Relaxed structures from a DFT study of Cl on O's site next to Zr on Al's site in Al2O3 (R-3c)

They can include metastable forms, forms that only their symmetry keeps from distorting, and reference structures, such as a clean host or a free molecule. Many lattices were held, and may come from another functional. Learned potentials proposed many of the starting structures, and made any amorphous part.

A supercell with the defect (75 Al, 1 Cl, 113 O and 1 Zr atoms, charge +1, net moment 1 μB), relaxed in HSE06:
190
Lattice="4.7596 10.9917 -4.3321 7.1393 -9.6178 -4.3321 -11.8989 -1.374 -4.3321" pbc="T T T"
Al -0.017 0.005 -11.062
Al 0.005 -2.739 -10.585
Al 2.376 1.382 -10.583
Al -2.38 1.379 -10.511
O 1.654 -2.854 -9.755
O -3.104 -2.844 -9.754
O 4.025 -1.263 -9.765
O 1.451 0.007 -9.752
O 6.197 0 -9.754
O -3.091 -5.349 -9.728
O -0.913 -4.105 -9.738
O -0.731 -1.252 -9.747
O -3.319 0.007 -9.723
O -0.726 1.267 -9.73
O 4.02 1.256 -9.748
O -3.112 2.862 -9.72
O 1.649 2.866 -9.737
O -0.92 4.124 -9.739
O -3.108 5.378 -9.743
Al -4.75 -5.457 -8.9
Al 0.014 -5.481 -8.9
Al -2.384 -1.371 -8.906
Al 2.38 -1.37 -8.924
Al 7.132 -1.346 -8.91
Al -4.764 2.736 -8.894
Al 4.74 2.733 -8.902
Al 0.003 2.757 -8.895
Al -2.375 6.863 -8.903
Al -2.371 -4.112 -8.421
Al 2.371 -4.112 -8.425
Al -4.763 0 -8.407
Al 0.002 -0.002 -8.422
Al 4.756 -0.006 -8.435
Al 9.505 -0.023 -8.414
Al -2.385 4.123 -8.411
Al 2.378 4.128 -8.412
Al -4.762 8.235 -8.431
Al -4.721 -8.118 -8.291
O -3.844 -9.59 -7.562
O -1.638 -8.355 -7.556
O 0.727 -6.757 -7.572
O -6.205 -5.496 -7.571
O -1.451 -5.492 -7.576
O 3.254 -5.467 -7.562
O -4.025 -4.217 -7.58
O 0.722 -4.234 -7.591
O 5.499 -4.244 -7.575
O -6.393 -2.648 -7.59
O -1.653 -2.629 -7.589
O 3.119 -2.637 -7.595
O 7.878 -2.581 -7.594
O -3.836 -1.37 -7.577
O 0.926 -1.383 -7.602
O 5.68 -1.374 -7.589
O 10.449 -1.368 -7.582
O -6.413 -0.118 -7.579
O -1.647 -0.103 -7.572
O 3.114 -0.124 -7.608
O 7.851 -0.089 -7.579
O -4.036 1.482 -7.582
O 0.726 1.489 -7.571
O 5.465 1.482 -7.576
O -6.213 2.738 -7.575
O 3.279 2.742 -7.566
O -1.454 2.751 -7.571
O -4.036 4.011 -7.578
O 0.729 4.008 -7.57
O 5.446 4.007 -7.57
O -6.393 5.624 -7.584
O -1.648 5.606 -7.575
O 3.108 5.609 -7.582
O -3.834 6.87 -7.587
O 0.918 6.88 -7.594
O -6.423 8.15 -7.595
O -1.656 8.131 -7.588
O -4.047 9.73 -7.596
O -6.439 -8.361 -7.545
O -4.002 -6.697 -7.533
O 10.17 1.474 -7.528
O 7.95 2.786 -7.506
Al 0.002 -2.753 -6.767
Al 2.379 1.342 -6.772
Al -7.147 -6.86 -6.722
Al -2.35 -6.859 -6.713
Al 2.368 -6.871 -6.739
Al 4.769 -2.754 -6.749
Al -4.753 -2.747 -6.741
Al 9.53 -2.729 -6.741
Al -7.139 1.366 -6.732
Al -2.392 1.383 -6.747
Al 7.096 1.362 -6.704
Al -4.753 5.498 -6.737
Al 0.01 5.507 -6.749
Al 4.744 5.494 -6.727
Al -2.399 9.609 -6.748
Al 2.341 -9.625 -6.27
Al -0.002 -5.498 -6.261
Al -7.124 -1.373 -6.261
Al -2.385 -1.381 -6.269
Al 2.399 -1.41 -6.29
Al 7.149 -1.37 -6.269
Al -4.772 2.749 -6.258
Al 4.748 2.747 -6.255
Al 0 2.762 -6.262
Al 7.136 6.845 -6.255
Al -2.382 6.872 -6.264
Al 2.389 6.879 -6.273
Al -4.755 -5.48 -6.238
Al 4.73 -5.498 -6.242
Al -9.444 2.821 -6.226
O 1.466 -2.782 -5.452
O -10.221 -1.524 -5.451
O 1.679 0.082 -5.49
O 1.467 5.526 -5.459
O 3.972 -9.751 -5.39
Cl 6.359 -8.328 -5.357
O 1.631 -8.134 -5.406
O -0.924 -6.871 -5.404
O 3.788 -6.871 -5.381
O -3.106 -5.604 -5.399
O 1.632 -5.605 -5.403
O 6.397 -5.602 -5.36
O -5.487 -4.007 -5.411
O -0.738 -4.023 -5.425
O 4.038 -4.015 -5.413
O -8.04 -2.761 -5.428
O -3.303 -2.745 -5.42
O 6.226 -2.746 -5.425
O -5.487 -1.489 -5.42
O -0.722 -1.515 -5.45
O 4.041 -1.503 -5.427
O -7.867 0.109 -5.419
O -3.111 0.105 -5.415
O 6.413 0.104 -5.414
O -5.684 1.367 -5.413
O -0.91 1.384 -5.387
O 3.843 1.357 -5.424
O -7.831 2.646 -5.404
O -3.126 2.625 -5.443
O 6.385 2.626 -5.395
O -5.487 4.241 -5.418
O -0.723 4.236 -5.391
O 4.034 4.23 -5.409
O -3.303 5.5 -5.418
O 6.218 5.482 -5.408
O 4.039 6.749 -5.421
O -0.73 6.775 -5.421
O 6.423 8.34 -5.418
O 1.645 8.36 -5.424
O 3.837 9.541 -5.447
O -10.356 1.458 -5.33
O 1.617 2.644 -5.335
Al 0.025 -0.053 -4.69
Al -2.393 -4.121 -4.576
Al 2.391 -4.122 -4.578
Al -9.507 0.003 -4.568
Al -4.777 -0.009 -4.578
Al 4.784 -0.033 -4.578
Al -2.414 4.12 -4.581
Al 2.41 4.187 -4.578
Al 4.768 8.213 -4.56
Al 4.448 -8.276 -4.414
Al 2.291 -6.819 -4.079
Al -0.001 -2.832 -4.133
Al 4.78 -2.763 -4.101
Al -4.768 -2.75 -4.098
Al -2.425 1.33 -4.114
Al 2.467 1.326 -4.148
Al -7.138 1.379 -4.083
Al 4.8 5.502 -4.083
Al -0.009 5.579 -4.125
O 0.93 -4.158 -3.254
O -1.652 -2.873 -3.266
O 3.141 -2.898 -3.259
O 0.816 -1.43 -3.318
O -4.044 -1.266 -3.254
O -1.429 -0.073 -3.288
O -6.232 -0.009 -3.253
O 3.344 -0.035 -3.271
O 0.848 0.976 -3.344
O -1.856 2.864 -3.29
O 1.083 4.421 -3.275
O 3.102 -5.391 -3.238
O -4.054 1.242 -3.243
O 3.082 2.855 -3.235
O 3.203 5.428 -3.224
Zr 0.138 2.739 -2.692
Al -2.409 -1.399 -2.42
Al 2.479 -1.432 -2.424
Al 0.131 -0.349 -2.099
